Calculated properties

Sc2Ni2Ge [Immm] / r2SCAN (remark: metallic, and in good metals electrons carry most of the heat) / ratio of bulk modulus to shear modulus: 2.80 / longitudinal elastic wave velocity (v_l): 5.59 km s⁻¹ / transverse sound velocity: 2.75 km s⁻¹ / average sound velocity: 3.09 km s⁻¹ / Θ_D: 367 K / minimum lattice thermal conductivity: 0.99 W/mK
monoclinic C6H13Cl2Fe2NO11 [Cc] / r2SCAN+U+rVV10 / ratio of bulk modulus to shear modulus: 2.66 / longitudinal elastic wave velocity (v_l): 3.91 km s⁻¹ / transverse sound velocity: 1.95 km s⁻¹ / average sound velocity: 2.19 km s⁻¹ / Θ_D: 292 K / minimum lattice thermal conductivity: 0.87 W/mK
C7H14AgF3O3S4Si [P21] / r2SCAN+rVV10 / ratio of bulk modulus to shear modulus: 1.84 / longitudinal elastic wave velocity (v_l): 3.05 km s⁻¹ / transverse sound velocity: 1.71 km s⁻¹ / average sound velocity: 1.91 km s⁻¹ / Θ_D: 254 K / minimum lattice thermal conductivity: 0.72 W/mK
orthorhombic K3Bi5Cu2S10 [Pnnm] / r2SCAN+rVV10 / ratio of bulk modulus to shear modulus: 1.80 / longitudinal elastic wave velocity (v_l): 3.58 km s⁻¹ / transverse sound velocity: 2.02 km s⁻¹ / average sound velocity: 2.25 km s⁻¹ / Θ_D: 229 K / minimum lattice thermal conductivity: 0.50 W/mK
tetragonal Zr4NiIr [I422] / r2SCAN (remark: metallic, and in good metals electrons carry most of the heat) / ratio of bulk modulus to shear modulus: 5.11 / longitudinal elastic wave velocity (v_l): 4.35 km s⁻¹ / transverse sound velocity: 1.71 km s⁻¹ / average sound velocity: 1.94 km s⁻¹ / Θ_D: 216 K / minimum lattice thermal conductivity: 0.60 W/mK
Pd6Sn2Se [P-62m] / r2SCAN (remark: metallic, and in good metals electrons carry most of the heat) / ratio of bulk modulus to shear modulus: 4.11 / longitudinal elastic wave velocity (v_l): 4.19 km s⁻¹ / transverse sound velocity: 1.80 km s⁻¹ / average sound velocity: 2.03 km s⁻¹ / Θ_D: 236 K / minimum lattice thermal conductivity: 0.66 W/mK
trigonal HgSnS [P3m1] / r2SCAN+rVV10 / ratio of bulk modulus to shear modulus: 3.70 / longitudinal elastic wave velocity (v_l): 2.03 km s⁻¹ / transverse sound velocity: 0.91 km s⁻¹ / average sound velocity: 1.02 km s⁻¹ / Θ_D: 99 K / minimum lattice thermal conductivity: 0.23 W/mK
orthorhombic Ca2(SO3)2·H2O [Pbcn] / r2SCAN / ratio of bulk modulus to shear modulus: 2.28 / longitudinal elastic wave velocity (v_l): 5.97 km s⁻¹ / transverse sound velocity: 3.14 km s⁻¹ / average sound velocity: 3.52 km s⁻¹ / Θ_D: 445 K / minimum lattice thermal conductivity: 1.2 W/mK
orthorhombic silver(I) selenate [Fddd] / r2SCAN / ratio of bulk modulus to shear modulus: 8.09 / longitudinal elastic wave velocity (v_l): 3.58 km s⁻¹ / transverse sound velocity: 1.17 km s⁻¹ / average sound velocity: 1.33 km s⁻¹ / Θ_D: 161 K / minimum lattice thermal conductivity: 0.55 W/mK
tetragonal Ca5Ge3H [I4/mcm] / r2SCAN (remark: metallic, and in good metals electrons carry most of the heat) / ratio of bulk modulus to shear modulus: 1.38 / longitudinal elastic wave velocity (v_l): 5.27 km s⁻¹ / transverse sound velocity: 3.20 km s⁻¹ / average sound velocity: 3.53 km s⁻¹ / Θ_D: 365 K / minimum lattice thermal conductivity: 0.78 W/mK
tetragonal Ag2MgAlSe4 [I-4] / r2SCAN+rVV10 (remark: metallic, and in good metals electrons carry most of the heat) / ratio of bulk modulus to shear modulus: 5.92 / longitudinal elastic wave velocity (v_l): 3.78 km s⁻¹ / transverse sound velocity: 1.40 km s⁻¹ / average sound velocity: 1.59 km s⁻¹ / Θ_D: 162 K / minimum lattice thermal conductivity: 0.43 W/mK
LaPdZn4 [Pmma] / r2SCAN (remark: metallic, and in good metals electrons carry most of the heat) / ratio of bulk modulus to shear modulus: 4.30 / longitudinal elastic wave velocity (v_l): 3.68 km s⁻¹ / transverse sound velocity: 1.55 km s⁻¹ / average sound velocity: 1.75 km s⁻¹ / Θ_D: 196 K / minimum lattice thermal conductivity: 0.53 W/mK
CaAgZn2Al2 [P-3m1] / r2SCAN (remark: metallic, and in good metals electrons carry most of the heat) / ratio of bulk modulus to shear modulus: 1.80 / longitudinal elastic wave velocity (v_l): 4.77 km s⁻¹ / transverse sound velocity: 2.70 km s⁻¹ / average sound velocity: 3.00 km s⁻¹ / Θ_D: 334 K / minimum lattice thermal conductivity: 0.79 W/mK
monoclinic Ba2CaSn2 [C2/m] / r2SCAN / ratio of bulk modulus to shear modulus: 1.55 / longitudinal elastic wave velocity (v_l): 3.29 km s⁻¹ / transverse sound velocity: 1.94 km s⁻¹ / average sound velocity: 2.15 km s⁻¹ / Θ_D: 188 K / minimum lattice thermal conductivity: 0.34 W/mK
orthorhombic Na2BeSe2 [Ibam] / r2SCAN / ratio of bulk modulus to shear modulus: 1.89 / longitudinal elastic wave velocity (v_l): 4.18 km s⁻¹ / transverse sound velocity: 2.33 km s⁻¹ / average sound velocity: 2.59 km s⁻¹ / Θ_D: 280 K / minimum lattice thermal conductivity: 0.65 W/mK
tetragonal V5Cr4Rh [P4/mmm] / r2SCAN (remark: metallic, and in good metals electrons carry most of the heat) / ratio of bulk modulus to shear modulus: 2.11 / longitudinal elastic wave velocity (v_l): 5.61 km s⁻¹ / transverse sound velocity: 3.02 km s⁻¹ / average sound velocity: 3.37 km s⁻¹ / Θ_D: 429 K / minimum lattice thermal conductivity: 1.2 W/mK